Relaxed structures from a DFT study of vanadium (V, which isn't a vacancy) on Ga's site in Ga3AlAs4 (P-43m)

They can include metastable forms and reference structures, such as a clean host or a free molecule. Learned potentials proposed many of the starting structures, and made any amorphous part.

A periodic cell (Al6As24Ga17V, charge +2), relaxed in r2SCAN:
48
Lattice="-5.6712 -5.6712 5.6712 -5.6712 5.6712 5.6712 -5.6712 0 -11.3425" pbc="T T T"
As -7.051 1.459 -7.132
Ga -8.479 -2.786 -5.703
Al -11.315 0.011 -5.681
Al -5.621 0.002 -5.665
Ga -8.531 2.883 -5.641
As -7.071 -1.408 -4.265
As -9.92 1.416 -4.254
As -9.969 -4.201 -4.203
As -12.733 -1.453 -4.218
Ga -8.47 0.022 -2.873
V -11.346 -2.823 -2.828
Ga -14.209 0.023 -2.796
Ga -2.832 -0.014 -2.837
Ga -11.338 2.849 -2.837
Ga -5.669 2.834 -2.818
As -9.95 -1.448 -1.448
As -4.25 -1.42 -1.421
As -12.76 1.424 -1.414
As -7.085 1.408 -1.411
As -9.917 4.241 -1.41
Ga -8.473 -2.88 0.026
Al -11.368 0.013 0.013
Al -5.666 -0.012 -0.007
Al -0.048 0.005 -0.006
Ga -8.491 2.824 0.009
As -9.922 -4.244 1.433
As -12.754 -1.41 1.428
As -7.087 -1.412 1.41
As -9.908 1.401 1.409
As -4.271 1.421 1.427
As -7.088 4.25 1.419
Ga -5.664 -2.84 2.816
Ga -8.502 -0.015 2.836
Ga -2.85 -0.026 2.783
Ga -11.316 2.831 2.821
Ga -5.693 2.832 2.848
Ga -14.157 -0.021 2.888
As -7.087 -4.242 4.237
As -4.258 -1.411 4.247
As -12.737 1.424 4.246
As -9.92 -1.41 4.26
As -7.096 1.401 4.263
As -4.271 4.265 4.267
Ga -8.54 -2.882 5.642
Al -11.345 -0.011 5.677
Ga -8.517 2.824 5.658
As -9.921 1.408 7.079
As -7.089 4.238 7.079

A periodic cell (Al6As24Ga17V, atomic moments summing to 1.8 μB), relaxed in r2SCAN:
48
Lattice="-5.6712 -5.6712 5.6712 -5.6712 5.6712 5.6712 -5.6712 0 -11.3425" pbc="T T T"
As -9.931 -1.422 -7.081
As -7.102 1.4 -7.074
Ga -8.493 -2.838 -5.682
Al -5.667 -0.006 -5.666
Ga -8.519 2.832 -5.66
As -9.915 -4.264 -4.26
As -7.086 -1.421 -4.252
As -9.93 1.414 -4.249
V -11.346 -2.835 -2.829
Ga -5.669 -2.834 -2.831
Ga -8.49 0.012 -2.839
Ga -2.834 -0.003 -2.836
Ga -11.341 2.842 -2.834
As -9.911 -1.405 -1.408
As -4.25 -1.419 -1.415
As -12.752 1.415 -1.419
As -7.075 1.421 -1.416
As -9.919 4.254 -1.415
Ga -8.494 -2.835 0.007
Al -11.337 0.007 0.006
Al -5.666 -0.002 0.001
Ga -8.502 2.833 -0.003
As -9.917 -4.256 1.416
As -12.752 -1.422 1.412
As -7.084 -1.413 1.422
As -9.92 1.424 1.422
As -4.251 1.415 1.414
As -7.087 4.251 1.417
Ga -11.333 -2.835 2.829
Ga -5.674 -2.836 2.841
Ga -14.167 -0.009 2.833
Ga -8.504 0.003 2.834
Ga -2.842 -0.013 2.837
Ga -5.665 2.837 2.83
As -9.925 -1.41 4.248
As -7.086 1.424 4.247
As -7.091 -4.256 4.253
As -12.754 1.416 4.256
As -4.253 4.253 4.253
Ga -8.514 -2.834 5.661
Al -11.345 -0.003 5.671
Al -5.674 0.007 5.667
Ga -8.504 2.833 5.671
Al -5.673 5.668 5.668
As -7.099 -1.406 7.081
As -9.933 1.422 7.085
As -7.088 4.253 7.087
Ga -8.518 0.013 8.508

A periodic cell (Al6As24Ga17V, charge -2, atomic moments summing to 2.9 μB), relaxed in r2SCAN:
48
Lattice="-5.6712 -5.6712 5.6712 -5.6712 5.6712 5.6712 -5.6712 0 -11.3425" pbc="T T T"
As -7.079 -1.39 -9.911
Ga -8.513 0.01 -8.459
As -9.914 -1.438 -7.058
As -9.919 4.242 -7.087
As -7.121 1.401 -7.039
Ga -8.478 -2.899 -5.679
Al -5.7 0.005 -5.662
Ga -8.53 2.782 -5.659
As -9.908 -4.237 -4.274
As -7.09 -1.44 -4.251
As -9.942 1.384 -4.229
V -11.367 -2.851 -2.823
Ga -5.686 -2.838 -2.821
Ga -8.507 -0.034 -2.798
Ga -2.838 0.002 -2.838
Ga -11.339 2.822 -2.837
As -7.098 -4.256 -1.406
As -9.897 -1.449 -1.391
As -4.257 -1.413 -1.408
As -12.731 1.384 -1.446
As -7.071 1.439 -1.424
As -9.931 4.279 -1.43
Ga -8.487 -2.802 0.022
Al -16.98 0.018 0.004
Al -11.304 -0.026 -0.017
Al -5.668 0.019 0.009
Ga -8.514 2.855 -0.021
As -9.918 -4.257 1.414
As -12.764 -1.429 1.388
As -9.925 1.437 1.419
As -4.239 1.421 1.408
As -7.085 4.262 1.408
As -7.058 -1.397 1.452
Ga -11.344 -2.82 2.806
Ga -14.177 0.017 2.786
Ga -8.498 0.028 2.836
Ga -5.654 2.843 2.822
Ga -5.665 -2.826 2.866
As -9.946 -1.394 4.219
As -7.094 -4.261 4.254
As -7.077 1.445 4.251
Ga -8.52 -2.804 5.644
Al -11.341 0.014 5.662
Al -5.693 -0.019 5.678
Ga -8.493 2.857 5.689
As -7.106 -1.435 7.041
As -9.934 1.435 7.091
Ga -8.497 -0.031 8.464

A periodic cell (Al6As24Ga17V, charge -4), relaxed in r2SCAN with forces of up to 0.12 eV/Å left:
48
Lattice="-5.6712 -5.6712 5.6712 -5.6712 5.6712 5.6712 -5.6712 0 -11.3425" pbc="T T T"
As -7.086 -1.382 -9.895
Ga -8.497 0.055 -8.418
As -9.906 -1.424 -7.054
As -7.004 1.492 -7.132
As -9.942 4.249 -7.05
Ga -8.464 -2.908 -5.669
Al -5.675 0.022 -5.703
Ga -8.514 2.743 -5.702
Al -11.317 -5.624 -5.632
Al -11.352 -0.014 -5.649
As -7.045 -1.426 -4.286
As -9.976 -4.149 -4.217
As -9.915 1.369 -4.231
V -11.397 -2.743 -2.917
Ga -5.65 -2.823 -2.834
Ga -8.484 -0.073 -2.786
Ga -2.834 0.005 -2.844
Ga -11.315 2.828 -2.849
As -9.966 -1.502 -1.461
As -4.251 -1.389 -1.398
As -12.703 1.377 -1.446
As -7.055 1.46 -1.445
As -9.904 4.296 -1.449
Ga -8.48 -2.797 -0.028
Al -11.278 -0.048 -0.022
Al -5.676 0.027 0.007
Ga -8.489 2.884 -0.031
As -9.893 -4.255 1.396
As -12.777 -1.433 1.356
As -7.074 -1.385 1.443
As -9.9 1.44 1.397
As -4.248 1.416 1.409
As -7.059 4.288 1.405
Ga -14.165 0.052 2.742
Ga -11.334 -2.792 2.759
Ga -8.489 0.033 2.839
Ga -5.649 2.848 2.83
Ga -5.674 -2.804 2.863
As -9.957 -1.39 4.194
As -7.094 -4.258 4.251
As -12.732 1.416 4.25
As -7.065 1.444 4.266
Ga -8.552 -2.831 5.622
Al -11.321 0.029 5.651
Ga -8.484 2.867 5.694
As -7.16 -1.435 7.032
As -9.931 1.455 7.108
Ga -8.513 -0.016 8.506

A periodic cell (Al6As24Ga17V, charge -4, atomic moments summing to 3 μB), relaxed in r2SCAN:
48
Lattice="-5.6712 -5.6712 5.6712 -5.6712 5.6712 5.6712 -5.6712 0 -11.3425" pbc="T T T"
As -7.075 -1.402 -9.907
Ga -8.512 -0.008 -8.437
As -7.091 1.401 -7.071
As -9.935 -1.456 -7.039
Ga -8.494 -2.925 -5.652
Al -5.704 0.001 -5.669
Ga -8.519 2.744 -5.692
As -9.927 -4.268 -4.267
As -4.248 1.409 -4.264
As -7.092 -1.444 -4.247
As -9.94 1.38 -4.231
V -11.343 -2.849 -2.832
Ga -5.693 -2.839 -2.81
Ga -8.506 -0.027 -2.786
Ga -2.84 -0.005 -2.838
Ga -11.341 2.791 -2.835
As -7.117 -4.271 -1.414
As -9.913 -1.434 -1.402
As -4.275 -1.385 -1.405
As -12.739 1.381 -1.435
As -7.068 1.467 -1.417
As -9.934 4.271 -1.433
Ga -8.498 -2.788 0.004
Al -16.978 -0.001 -0.001
Al -11.298 -0.021 -0.019
Al -5.671 0.034 0.013
Ga -8.521 2.878 -0.005
As -12.745 -1.458 1.365
As -9.933 1.441 1.423
As -4.217 1.404 1.411
As -7.073 4.284 1.411
As -7.066 -1.367 1.455
Ga -11.33 -2.807 2.804
Ga -14.169 -0.008 2.761
Ga -8.501 0.042 2.842
Ga -5.646 2.831 2.808
Ga -5.678 -2.811 2.866
As -9.945 -1.371 4.226
As -4.247 4.227 4.245
As -7.087 -4.271 4.256
As -7.07 1.446 4.254
Ga -8.497 -2.793 5.662
Al -11.344 0.029 5.661
Al -5.707 -0.021 5.691
Ga -8.489 2.883 5.673
As -7.094 -1.43 7.075
As -9.942 1.467 7.083
Ga -8.504 -0.02 8.457

A periodic cell (Al6As24Ga17V, charge -3, atomic moments summing to 3.3 μB), relaxed in r2SCAN:
48
Lattice="-5.6712 -5.6712 5.6712 -5.6712 5.6712 5.6712 -5.6712 0 -11.3425" pbc="T T T"
As -7.083 -1.4 -9.909
Ga -8.516 -0.013 -8.437
As -7.1 1.397 -7.077
As -9.945 -1.454 -7.045
Ga -8.498 -2.904 -5.655
Al -5.712 0.002 -5.674
Ga -8.511 2.765 -5.691
As -9.911 -4.276 -4.27
As -4.247 1.408 -4.266
As -7.099 -1.433 -4.24
As -9.937 1.389 -4.234
V -11.337 -2.859 -2.836
Ga -5.695 -2.838 -2.817
Ga -8.514 -0.02 -2.789
Ga -2.836 0 -2.837
Ga -11.339 2.81 -2.836
As -7.113 -4.265 -1.414
As -9.919 -1.423 -1.409
As -4.269 -1.403 -1.408
As -12.74 1.39 -1.436
As -7.063 1.457 -1.419
As -9.93 4.274 -1.43
Ga -8.512 -2.794 -0.005
Al -16.973 -0.001 0.004
Al -11.304 -0.019 -0.022
Al -5.669 0.029 0.015
Ga -8.514 2.863 -0.013
As -12.736 -1.456 1.375
As -7.079 -1.383 1.447
As -9.934 1.448 1.422
As -4.222 1.407 1.412
As -7.072 4.267 1.41
Ga -11.322 -2.819 2.812
Ga -14.166 -0.013 2.765
Ga -8.501 0.054 2.839
Ga -5.644 2.831 2.814
Ga -5.688 -2.821 2.861
As -9.929 -1.384 4.228
As -4.243 4.237 4.24
As -7.091 -4.266 4.263
As -7.07 1.451 4.254
Ga -8.491 -2.795 5.674
Al -11.342 0.026 5.657
Al -5.703 -0.02 5.698
Ga -8.497 2.864 5.682
As -7.09 -1.422 7.085
As -9.949 1.456 7.088
Ga -8.498 -0.016 8.461

A periodic cell (Al6As24Ga17V, charge -1, atomic moments summing to 2.5 μB), relaxed in r2SCAN:
48
Lattice="-5.6712 -5.6712 5.6712 -5.6712 5.6712 5.6712 -5.6712 0 -11.3425" pbc="T T T"
As -7.083 -1.393 -9.921
As -7.187 1.373 -6.992
Ga -8.462 -2.856 -5.709
Al -5.691 -0.004 -5.651
Ga -8.553 2.822 -5.63
As -9.861 -4.249 -4.318
As -12.722 -1.429 -4.246
As -7.091 -1.428 -4.243
As -9.945 1.407 -4.222
V -11.366 -2.973 -2.805
Ga -5.676 -2.835 -2.828
Ga -8.507 -0.01 -2.808
Ga -2.835 0.01 -2.838
Ga -11.341 2.842 -2.835
As -7.09 -4.256 -1.413
As -9.938 -1.427 -1.44
As -4.253 -1.41 -1.415
As -12.732 1.406 -1.447
As -7.075 1.436 -1.423
As -9.925 4.279 -1.424
Ga -8.512 -2.803 -0.018
Al -16.987 0.01 -0.008
Al -11.316 -0.008 -0.019
Al -5.669 0.015 0.001
Ga -8.508 2.852 -0.011
As -9.914 -4.247 1.408
As -12.746 -1.423 1.402
As -7.084 -1.407 1.418
As -9.923 1.431 1.416
As -4.247 1.421 1.413
As -7.083 4.264 1.414
Ga -11.328 -2.827 2.825
Ga -5.681 -2.836 2.844
Ga -14.165 0.005 2.799
Ga -8.502 0.016 2.833
Ga -5.66 2.843 2.829
Ga -2.863 -0.013 2.863
As -7.081 1.434 4.249
As -7.096 -4.252 4.26
As -9.92 -1.405 4.251
As -4.268 -1.436 4.269
Ga -8.491 -2.803 5.684
Al -11.337 0.013 5.669
Al -5.684 -0.003 5.682
Ga -8.498 2.85 5.678
As -9.925 1.429 7.092
Ga -8.487 -0.017 8.473
As -9.917 -1.418 9.918

A periodic cell (Al6As24Ga17V, charge +1, atomic moments summing to 1 μB), relaxed in r2SCAN:
48
Lattice="-5.6712 -5.6712 5.6712 -5.6712 5.6712 5.6712 -5.6712 0 -11.3425" pbc="T T T"
As -7.096 1.423 -7.129
Ga -8.486 -2.81 -5.696
Al -11.329 -0.006 -5.67
Al -5.645 0.003 -5.68
Ga -8.515 2.858 -5.653
As -7.075 -1.41 -4.264
As -9.92 1.414 -4.259
As -4.244 1.412 -4.252
As -9.909 -4.24 -4.214
As -12.769 -1.438 -4.221
Ga -8.471 0.022 -2.86
V -11.336 -2.834 -2.831
Ga -2.824 -0.012 -2.841
Ga -11.334 2.842 -2.838
As -9.902 -1.432 -1.45
As -15.595 -1.406 -1.408
As -4.243 -1.425 -1.427
As -12.753 1.418 -1.416
As -7.068 1.415 -1.421
As -9.914 4.242 -1.411
Ga -8.475 -2.87 0.01
Al -11.344 -0.002 -0.003
Al -5.657 -0.008 -0.011
Al -0.013 0.008 0.002
Ga -8.487 2.824 -0.002
As -12.742 -1.42 1.418
As -7.082 -1.413 1.405
As -9.902 1.402 1.405
As -4.257 1.413 1.422
As -7.079 4.243 1.419
Ga -11.323 -2.839 2.836
Ga -5.671 -2.839 2.82
Ga -8.495 -0.013 2.831
Ga -2.843 -0.035 2.8
Ga -11.32 2.829 2.816
Ga -5.67 2.832 2.847
Ga -14.153 -0.026 2.861
As -7.081 -4.255 4.242
As -4.261 -1.421 4.248
As -12.735 1.415 4.242
As -9.915 -1.413 4.255
As -7.085 1.401 4.255
Ga -8.522 -2.87 5.648
Al -11.34 -0.009 5.674
Ga -8.505 2.822 5.657
As -9.927 1.417 7.078
As -7.081 4.238 7.072
Ga -8.528 0.025 8.523

A periodic cell (Al12As48Ga35V, charge +1, atomic moments summing to 1.2 μB), relaxed in r2SCAN:
96
Lattice="5.6712 11.3425 5.6712 5.6712 5.6712 -11.3425 -5.6712 11.3425 -5.6712" pbc="T T T"
Ga 0.006 14.186 -14.171
As 1.423 15.598 -12.753
As 4.26 12.748 -12.749
Al 0.002 11.343 -11.339
Al 5.672 11.333 -11.334
Ga 2.84 14.174 -11.34
Al 0.002 17.011 -11.334
Al 5.673 17.011 -11.339
Ga 2.85 19.857 -11.33
As 4.251 9.907 -9.913
As 1.419 12.755 -9.925
As -1.416 15.596 -9.92
As 4.256 15.589 -9.922
As 1.42 18.432 -9.925
As 7.086 18.426 -9.926
As 4.261 21.274 -9.918
V 5.673 8.489 -8.497
Ga -2.831 11.348 -8.505
Ga 2.833 11.35 -8.499
Ga 0.003 14.181 -8.508
Ga 5.676 14.174 -8.502
Ga 2.842 17.018 -8.509
Ga 8.506 17.014 -8.504
Ga 5.676 19.853 -8.504
Ga 2.841 22.694 -8.501
As 4.245 7.081 -7.072
As 1.416 9.92 -7.09
As 7.097 9.921 -7.092
As -1.406 12.756 -7.088
As 4.259 12.755 -7.083
As 1.418 15.597 -7.092
As 7.093 15.59 -7.088
As 4.259 18.424 -7.087
As 1.422 21.268 -7.093
As 7.086 21.269 -7.089
As 4.26 24.106 -7.082
Ga 2.835 2.838 -5.665
Al -0.001 5.667 -5.664
Ga -2.828 8.513 -5.666
Ga 2.826 8.505 -5.66
Al -5.665 11.339 -5.669
Al 0.008 11.341 -5.671
Al 5.674 11.336 -5.667
Ga -2.821 14.181 -5.681
Ga 2.838 14.177 -5.677
Ga 8.514 14.177 -5.664
Al 0.004 17.015 -5.671
Al 5.676 17.006 -5.672
Ga 8.499 19.847 -5.677
Ga 2.838 19.85 -5.674
As 4.25 9.927 -4.252
As -4.24 12.761 -4.26
As 1.417 12.76 -4.254
As 7.088 12.756 -4.258
As -1.412 15.597 -4.253
As 4.25 15.594 -4.254
As 9.93 15.599 -4.251
As 1.42 18.428 -4.255
As 7.083 18.426 -4.256
As 4.251 21.266 -4.254
As 1.41 7.084 -4.247
As -1.409 9.923 -4.247
Ga 0.002 2.833 -2.826
Ga -2.834 5.675 -2.833
Ga 2.836 5.676 -2.828
Ga 0.002 8.506 -2.825
Ga 5.669 8.509 -2.836
Ga -2.825 11.342 -2.831
Ga 2.837 11.346 -2.831
Ga 0.009 14.182 -2.833
Ga 5.669 14.176 -2.837
Ga -2.824 17.023 -2.837
Ga 2.844 17.018 -2.833
Ga 8.501 17.007 -2.834
Ga 5.67 19.847 -2.837
Ga 0.007 19.851 -2.834
As 1.42 4.254 -1.417
As 4.26 7.089 -1.415
As 1.422 9.922 -1.413
As -1.409 12.761 -1.412
As 4.259 12.756 -1.412
As 1.423 15.597 -1.413
As 7.084 15.593 -1.415
As -1.409 18.431 -1.412
As 4.257 18.428 -1.407
As 1.422 21.268 -1.417
Ga 2.838 8.505 0.008
Al 5.675 11.339 0.005
Ga 2.839 14.178 0.006
Al 0.009 17.017 0.004
As 1.416 7.085 1.414
As 4.258 9.925 1.42
As 7.089 12.758 1.417
As 4.254 15.591 1.424
As 1.42 18.435 1.42
As 4.257 12.752 4.257

A periodic cell (Al12As48Ga35V, atomic moments summing to 1.8 μB), relaxed in r2SCAN:
96
Lattice="5.6712 11.3425 5.6712 5.6712 5.6712 -11.3425 -5.6712 11.3425 -5.6712" pbc="T T T"
Ga -0.001 14.179 -14.177
As 4.248 12.761 -12.758
As 1.413 15.597 -12.757
Al -0.003 11.344 -11.343
Ga 2.836 14.183 -11.339
Al -0.004 17.011 -11.338
Ga 2.842 19.848 -11.334
As 4.243 9.934 -9.932
As 1.415 12.761 -9.929
As 7.086 12.762 -9.925
As -1.417 15.593 -9.923
As 4.257 15.6 -9.923
As 1.414 18.429 -9.922
As 7.086 18.431 -9.924
As 4.257 21.271 -9.922
V 5.667 8.512 -8.506
Ga -2.835 11.341 -8.507
Ga 2.829 11.35 -8.502
Ga 0 14.176 -8.508
Ga 5.672 14.18 -8.504
Ga 2.834 17.013 -8.505
Ga 5.672 19.849 -8.504
Ga 2.835 22.686 -8.503
As 4.247 7.08 -7.085
As 1.412 9.925 -7.085
As 7.096 9.931 -7.08
As -1.413 12.756 -7.089
As 4.254 12.762 -7.084
As 1.411 15.597 -7.088
As 7.087 15.599 -7.085
As 4.253 18.431 -7.087
As 1.412 21.27 -7.087
As 7.085 21.271 -7.087
As 4.252 24.105 -7.085
Al -0.004 5.672 -5.667
Ga -2.833 8.508 -5.671
Ga 2.83 8.504 -5.667
Al 0 11.342 -5.667
Al 5.673 11.344 -5.669
Ga -2.83 14.176 -5.675
Ga 2.833 14.18 -5.672
Ga 8.507 14.179 -5.669
Al -0.002 17.014 -5.672
Al 5.669 17.013 -5.671
Ga 2.832 19.849 -5.673
Ga 8.501 19.846 -5.675
As -1.413 9.923 -4.251
As 4.252 9.928 -4.255
As -4.253 12.755 -4.258
As 1.416 12.76 -4.254
As 7.087 12.759 -4.253
As -1.415 15.597 -4.256
As 4.254 15.597 -4.255
As 9.926 15.598 -4.254
As 1.415 18.429 -4.256
As 7.083 18.427 -4.252
As 4.253 21.269 -4.258
As 1.413 7.087 -4.249
Ga 0.001 2.836 -2.833
Ga 2.836 5.67 -2.833
Ga 0 8.505 -2.829
Ga 5.667 8.507 -2.836
Ga -2.834 11.338 -2.835
Ga 2.834 11.341 -2.834
Ga 0.001 14.179 -2.834
Ga 5.667 14.175 -2.837
Ga -2.831 17.018 -2.837
Ga 2.835 17.013 -2.835
Ga 8.498 17.004 -2.832
Ga 0.001 19.847 -2.837
Ga 5.668 19.849 -2.836
As 1.416 4.256 -1.413
As 4.252 7.089 -1.416
As 1.414 9.926 -1.414
As -1.414 12.759 -1.417
As 4.251 12.758 -1.416
As 1.416 15.599 -1.414
As 7.077 15.594 -1.413
As -1.416 18.432 -1.415
As 4.254 18.429 -1.417
As 1.416 21.265 -1.419
Al -0.004 5.676 -0.002
Ga 2.835 8.508 0.003
Al 0 11.344 0.001
Al 5.669 11.343 0
Ga 2.834 14.178 0.002
Ga 8.501 14.178 0.002
Al 0.001 17.015 0.001
Al 0.002 22.681 -0.004
As 4.257 9.926 1.417
As 7.084 12.757 1.419
As 4.253 15.596 1.418
As 1.417 18.433 1.416
Ga 2.835 11.34 2.835
Ga 2.834 17.013 2.834
As 4.254 12.757 4.252

A periodic cell (Al12As48Ga35V, charge -1, atomic moments summing to 2.4 μB), relaxed in r2SCAN:
96
Lattice="5.6712 11.3425 5.6712 5.6712 5.6712 -11.3425 -5.6712 11.3425 -5.6712" pbc="T T T"
As 1.405 18.434 -15.554
Ga 2.834 11.349 -14.177
Ga 0.005 14.192 -14.172
As 1.422 15.606 -12.752
As 4.245 18.428 -12.758
Ga 2.827 19.875 -11.352
Al -0.002 11.35 -11.342
Ga 2.834 14.184 -11.346
Al -0.008 16.993 -11.317
As 4.18 10.044 -10.031
As 1.394 12.786 -9.927
As 7.088 12.752 -9.921
As -1.423 15.585 -9.902
As 4.256 15.601 -9.923
As 1.422 18.43 -9.928
As 7.085 18.428 -9.922
As 4.258 21.276 -9.926
V 5.547 8.568 -8.575
Ga 2.853 5.678 -8.472
Ga 0.011 8.511 -8.509
Ga -2.826 11.345 -8.5
Ga 8.487 11.325 -8.469
Ga 2.812 11.367 -8.523
Ga -0.014 14.178 -8.495
Ga 5.672 14.175 -8.505
Ga 2.832 17.018 -8.504
Ga 5.662 19.858 -8.515
Ga 2.838 22.69 -8.506
As 1.432 9.921 -7.084
As 7.069 9.888 -7.099
As -1.409 12.757 -7.078
As 4.257 12.752 -7.087
As 1.414 15.596 -7.084
As 7.089 15.599 -7.084
As 4.261 18.429 -7.086
As 9.928 18.43 -7.076
As 1.413 21.271 -7.087
As 7.067 21.273 -7.104
As 4.253 24.109 -7.086
As 4.287 7.047 -7.049
Ga 2.833 2.84 -5.665
Al 0 5.674 -5.663
Ga -2.827 8.513 -5.672
Ga 2.857 8.47 -5.677
Al 0.012 11.335 -5.677
Al 5.703 11.327 -5.685
Al -5.638 11.356 -5.652
Ga 2.838 14.174 -5.674
Ga 8.518 14.183 -5.663
Al -0.01 17.005 -5.667
Al 5.682 17.019 -5.662
Ga 2.833 19.846 -5.674
Ga 8.493 19.872 -5.69
Ga -2.854 14.139 -5.645
As -1.4 9.927 -4.264
As 4.259 9.928 -4.262
As 1.417 12.76 -4.252
As 7.085 12.765 -4.252
As -1.431 15.599 -4.252
As 4.256 15.598 -4.256
As 9.931 15.608 -4.253
As 1.412 18.427 -4.258
As 7.103 18.431 -4.251
As 4.254 21.268 -4.259
As 1.42 7.085 -4.247
Ga 0.007 8.518 -2.856
Ga -2.839 11.342 -2.859
Ga 0.001 2.839 -2.822
Ga 2.828 5.661 -2.825
Ga 5.671 8.503 -2.842
Ga 2.839 11.335 -2.839
Ga -0.013 14.178 -2.836
Ga 5.671 14.179 -2.832
Ga 2.837 17.015 -2.834
Ga 0.007 19.852 -2.832
As 1.417 4.251 -1.398
As -1.416 7.124 -1.447
As 4.252 7.088 -1.414
As 1.416 9.927 -1.416
As 4.252 12.758 -1.417
As 1.413 15.599 -1.417
As 7.078 15.598 -1.411
As -1.412 18.437 -1.42
As 4.26 18.432 -1.418
As 1.419 21.271 -1.419
Al -0.011 5.711 -0.035
Ga 2.83 8.503 0.007
Al -0.004 11.347 -0.006
Al 5.672 11.346 0.004
Ga 2.833 14.178 0.003
Al 0.002 17.023 0.002
As 4.257 9.925 1.415
As 7.088 12.76 1.423
As 4.253 15.597 1.42
As 1.418 18.439 1.416
Ga 2.843 11.345 2.841

A periodic cell (Al6As24Ga17V, charge +1, net moment 1 μB), relaxed in HSE06:
48
Lattice="-5.6712 -5.6712 5.6712 -5.6712 5.6712 5.6712 -5.6712 0 -11.3425" pbc="T T T"
As -7.092 1.431 -7.122
As -9.937 4.268 -7.074
Ga -8.483 -2.814 -5.69
Al -11.316 -0.009 -5.669
Al -5.629 0.012 -5.686
Ga -8.517 2.86 -5.66
As -7.065 -1.404 -4.279
As -9.915 1.416 -4.26
As -9.917 -4.23 -4.216
As -12.763 -1.437 -4.224
Ga -8.469 0.018 -2.869
V -11.34 -2.83 -2.828
Ga -14.194 0.016 -2.81
Ga -2.826 -0.018 -2.841
Ga -11.331 2.84 -2.841
As -9.904 -1.432 -1.452
As -4.245 -1.428 -1.423
As -12.751 1.422 -1.42
As -7.078 1.416 -1.422
As -9.91 4.245 -1.419
Ga -8.475 -2.869 0.002
Al -11.354 -0.007 -0.009
Al -5.667 -0.011 -0.015
Al -0.024 0.013 0.009
Ga -8.496 2.823 0.002
As -9.907 -4.254 1.419
As -12.745 -1.424 1.418
As -7.084 -1.419 1.406
As -9.916 1.395 1.403
As -4.266 1.408 1.412
As -7.076 4.243 1.414
Ga -11.324 -2.841 2.838
Ga -5.669 -2.843 2.822
Ga -8.498 -0.013 2.829
Ga -2.846 -0.019 2.805
Ga -11.325 2.831 2.816
Ga -5.671 2.828 2.845
Ga -14.154 -0.016 2.856
As -7.085 -4.254 4.243
As -4.252 -1.426 4.249
As -12.729 1.408 4.247
As -9.911 -1.417 4.256
As -7.081 1.393 4.26
Ga -8.519 -2.868 5.655
Al -11.329 -0.01 5.677
Ga -8.499 2.823 5.66
As -9.914 1.413 7.086
As -7.086 4.245 7.084

A periodic cell (Al6As24Ga17V, net moment 2 μB), relaxed in HSE06:
48
Lattice="-5.6712 -5.6712 5.6712 -5.6712 5.6712 5.6712 -5.6712 0 -11.3425" pbc="T T T"
As -9.931 -1.422 -7.081
As -7.102 1.4 -7.074
Ga -8.493 -2.838 -5.682
Al -5.667 -0.006 -5.666
Ga -8.519 2.832 -5.66
As -9.915 -4.264 -4.26
As -7.086 -1.421 -4.252
As -9.93 1.414 -4.249
V -11.346 -2.835 -2.829
Ga -5.669 -2.834 -2.831
Ga -8.49 0.012 -2.839
Ga -2.834 -0.003 -2.836
Ga -11.341 2.842 -2.834
As -9.911 -1.405 -1.408
As -4.25 -1.419 -1.415
As -12.752 1.415 -1.419
As -7.075 1.421 -1.416
As -9.919 4.254 -1.415
Ga -8.494 -2.835 0.007
Al -11.337 0.007 0.006
Al -5.666 -0.002 0.001
Ga -8.502 2.833 -0.003
As -9.917 -4.256 1.416
As -12.752 -1.422 1.412
As -7.084 -1.413 1.422
As -9.92 1.424 1.422
As -4.251 1.415 1.414
As -7.087 4.251 1.417
Ga -11.333 -2.835 2.829
Ga -5.674 -2.836 2.841
Ga -14.167 -0.009 2.833
Ga -8.504 0.003 2.834
Ga -2.842 -0.013 2.837
Ga -5.665 2.837 2.83
As -9.925 -1.41 4.248
As -7.086 1.424 4.247
As -7.091 -4.256 4.253
As -12.754 1.416 4.256
As -4.253 4.253 4.253
Ga -8.514 -2.834 5.661
Al -11.345 -0.003 5.671
Al -5.674 0.007 5.667
Ga -8.504 2.833 5.671
Al -5.673 5.668 5.668
As -7.099 -1.406 7.081
As -9.933 1.422 7.085
As -7.088 4.253 7.087
Ga -8.518 0.013 8.508

A periodic cell (Al6As24Ga17V, charge -1, net moment 3 μB), relaxed in HSE06:
48
Lattice="-5.6712 -5.6712 5.6712 -5.6712 5.6712 5.6712 -5.6712 0 -11.3425" pbc="T T T"
As -7.075 -1.391 -9.925
Ga -8.528 -0.014 -8.479
As -7.196 1.362 -6.976
Ga -8.465 -2.849 -5.708
Al -5.698 -0.008 -5.645
Ga -8.551 2.833 -5.628
As -9.854 -4.256 -4.327
As -12.735 -1.42 -4.254
As -7.085 -1.436 -4.232
As -9.949 1.413 -4.229
V -11.37 -2.973 -2.803
Ga -5.675 -2.842 -2.817
Ga -8.51 -0.006 -2.815
Ga -2.836 0.002 -2.837
Ga -11.343 2.842 -2.832
As -7.099 -4.256 -1.407
As -9.925 -1.418 -1.436
As -4.256 -1.41 -1.407
As -12.733 1.408 -1.439
As -7.076 1.433 -1.426
As -9.929 4.282 -1.421
Ga -8.512 -2.794 -0.011
Al -16.976 0.01 -0.013
Al -11.308 -0.009 -0.02
Al -5.67 0.018 0.005
Ga -8.511 2.848 -0.013
As -9.912 -4.254 1.406
As -12.738 -1.421 1.404
As -7.076 -1.408 1.426
As -9.928 1.431 1.418
As -4.237 1.421 1.408
As -7.083 4.264 1.405
Ga -11.328 -2.832 2.821
Ga -5.68 -2.842 2.848
Ga -14.166 0.004 2.796
Ga -8.5 0.019 2.833
Ga -5.662 2.839 2.818
As -9.926 -1.403 4.242
As -7.075 1.434 4.249
As -7.099 -4.259 4.262
As -4.273 -1.433 4.265
Ga -8.492 -2.793 5.675
Al -11.338 0.015 5.666
Al -5.69 -0.004 5.682
Ga -8.494 2.847 5.679
As -9.926 1.428 7.092
Ga -8.487 -0.013 8.475
As -9.922 -1.423 9.907
